Task: estimate the r²SCAN result for YScF6 (Fm-3m).
Answer: mass density 2.79 g/cc, energy above the convex hull of competing phases 53 meV atom⁻¹ and cohesive energy Ec 6.00 eV/atom